{"formula": "Ca₂Pd₂Pt", "sg": "Immm", "xc": "DFT-r2SCAN", "CIE 1976 lightness": 72, "a* (CIELAB colour)": 0.00, "color parameter b*": -6, "colour coordinate C* (CIELAB)": 6}
{"formula": "NbVC₂", "sg": "R3̄m", "xc": "DFT-r2SCAN", "CIE 1976 lightness": 73, "a* (CIELAB colour)": 0.00, "color parameter b*": -2, "colour coordinate C* (CIELAB)": 2}
{"formula": "Ca₂Au₅Ga₂", "sg": "P4/mmm", "xc": "DFT-r2SCAN", "CIE 1976 lightness": 86, "a* (CIELAB colour)": 1, "color parameter b*": 4, "colour coordinate C* (CIELAB)": 4}
{"formula": "Y5MgAg6", "sg": "Immm", "xc": "DFT-r2SCAN", "CIE 1976 lightness": 72, "a* (CIELAB colour)": 5, "color parameter b*": 5, "colour coordinate C* (CIELAB)": 7}